With DFT (r2SCAN), we obtain for a C dangling bond (backed by three Si, a C adatom over a second-layer C) with added F near the interface of SiO2 on the polar faces of 4H-SiC (model 2) (0.4 Å inside the amorphous SiO2 layer from interface 1, which it forms with the Si face ((0001)) of 4H-SiC) (remark: one site in one model; the site was built around H, so may be tight; a lower structure may be missing; not checked against measurements) a dissociation energy to interstitial F 7.2 Å inside the 4H-SiC, Fermi level at the top of the 4H-SiC valence band of 2.98 eV, a binding energy (bound if positive) versus interstitial F at a depth of 7.2 Å in 4H-SiC, Fermi energy at mid-gap of 4H-SiC of 4.04 eV and a dissociation energy to interstitial F 7.2 Å inside the 4H-SiC, Fermi level at the bottom of the 4H-SiC conduction band of 3.49 eV.